First-principles data

When the (100) surface of BaMgAg (I4/mmm) (9.4 Å film) is calculated with r2SCAN (remark: doubtful), the density of electronic states g(E) within roughly 0.2 eV on either side of the Fermi level is 0.625 states/eV per atom. When the (0001) face of Cu<sub>3</sub>In<sub>2</sub> (#164) (5.4 Å thin film) is calculated with LDA (remark: doubtful), the density of electronic states g(E) within roughly 0.2 eV on either side of the Fermi level is 0.427 states/eV per atom. We ran PBEsol+SOC on MgMnAu<sub>2</sub> (#225) and found that its density of electronic states g(E) within roughly 0.2 eV on either side of the Fermi level is 0.448 states/eV per atom, its maximum site-projected spin moment is 3.852 μB and its maximum absolute site-resolved orbital moment m<sub>orb</sub> is 0.027 μB. We ran LDA on the (11-20) face of CoPdNi<sub>3</sub> (#160) (5.1 Å thin film) and found that its density of electronic states g(E) within roughly 0.2 eV on either side of the Fermi level is 1.651 states/eV per atom, its spin polarization around the Fermi energy is -81.43 % and its maximum site-projected spin moment is 1.915 μB. When the (10-10) face of PdNiCu<sub>2</sub> (#166) (5.2 Å thin film) is calculated with PBEsol, the density of electronic states g(E) within roughly 0.2 eV on either side of the Fermi level is 1.015 states/eV per atom, the spin polarization around the Fermi energy is -45.56 % and the maximum site-projected spin moment is 0.656 μB. When the (110) surface of SnSeTe (Pnma) (7.8 Å film) is calculated with HSE06, the density of electronic states g(E) within roughly 0.2 eV on either side of the Fermi level is 0.321 states/eV per atom. When the (0001) face of IrPt<sub>3</sub>Sb<sub>8</sub> (#148) (3.7 Å thin film) is calculated with MS-B86bl, the density of electronic states g(E) within roughly 0.2 eV on either side of the Fermi level is 0.504 states/eV per atom. When TiSe (#62) is calculated with r2SCAN+SOC, the density of electronic states g(E) within roughly 0.2 eV on either side of the Fermi level is 0.527 states/eV per atom. We ran HSE06 on the (0 0 1) face of Au<sub>5</sub>Ag<sub>2</sub> (#15) (7.5 Å thin film) and found that its density of electronic states g(E) within roughly 0.2 eV on either side of the Fermi level is 0.250 states/eV per atom. When the (001) surface of YIrGa (Pnma) (15.4 Å film) is calculated with LDA, the density of electronic states g(E) within roughly 0.2 eV on either side of the Fermi level is 0.655 states/eV per atom. We ran r2SCAN on the (0 1 0) face of Ta<sub>3</sub>W<sub>2</sub>Mo<sub>3</sub> (#71) (11.2 Å thin film) (remark: doubtful) and found that its density of electronic states g(E) within roughly 0.2 eV on either side of the Fermi level is 0.584 states/eV per atom. We ran r2SCAN+SOC on the (10-11) face of Au<sub>6</sub>Cu<sub>7</sub> (#166) (12.6 Å thin film) (remark: doubtful) and found that its density of electronic states g(E) within roughly 0.2 eV on either side of the Fermi level is 0.327 states/eV per atom. When TiAl<sub>5</sub> (#65) is calculated with BEEF-vdW, the density of electronic states g(E) within roughly 0.2 eV on either side of the Fermi level is 0.662 states/eV per atom. We ran LDA on the (10-10) face of Hf<sub>3</sub>Ir<sub>2</sub>RhAl<sub>3</sub> (#189) (6.2 Å thin film) and found that its density of electronic states g(E) within roughly 0.2 eV on either side of the Fermi level is 0.774 states/eV per atom. When Mg4ZnSn3 (P4/mmm) is calculated with HSE06, the density of electronic states g(E) within roughly 0.2 eV on either side of the Fermi level is 0.334 states/eV per atom. We ran HSE06 on the (1 1 0) face of Rh<sub>2</sub>NiAl (#225) (10.4 Å thin film) and found that its density of electronic states g(E) within roughly 0.2 eV on either side of the Fermi level is 0.238 states/eV per atom, its spin polarization around the Fermi energy is -18.15 % and its maximum site-projected spin moment is 1.362 μB. When the (010) surface of Mo2C (Pnnm) (13.0 Å film) is calculated with HISS+SOC, the density of electronic states g(E) within roughly 0.2 eV on either side of the Fermi level is 0.450 states/eV per atom. We ran LDA on IrIn<sub>2</sub> (#140) and found that its density of electronic states g(E) within roughly 0.2 eV on either side of the Fermi level is 0.486 states/eV per atom. When VW<sub>3</sub>N<sub>4</sub> (#44) is calculated with r2SCAN, the density of electronic states g(E) within roughly 0.2 eV on either side of the Fermi level is 0.501 states/eV per atom. When La<sub>3</sub>IrNi<sub>2</sub>Sn<sub>3</sub> (#189) is calculated with r2SCAN, the density of electronic states g(E) within roughly 0.2 eV on either side of the Fermi level is 0.410 states/eV per atom. We ran r2SCAN on the (10-11) face of Rh<sub>2</sub>ZnSn<sub>4</sub> (#166) (3.7 Å thin film) and found that its density of electronic states g(E) within roughly 0.2 eV on either side of the Fermi level is 0.629 states/eV per atom. We ran optB86b-vdW on Sn<sub>3</sub>Si<sub>6</sub>C (#44) and found that its density of electronic states g(E) within roughly 0.2 eV on either side of the Fermi level is 0.123 states/eV per atom. We ran PBEsol on the (10-10) face of Sc<sub>2</sub>Pd<sub>4</sub>ZnIn (#166) (3.9 Å thin film) and found that its density of electronic states g(E) within roughly 0.2 eV on either side of the Fermi level is 0.597 states/eV per atom. When the (1 0 0) face of ScRuPtSn (#119) (6.4 Å thin film) is calculated with HSE06, the density of electronic states g(E) within roughly 0.2 eV on either side of the Fermi level is 0.510 states/eV per atom.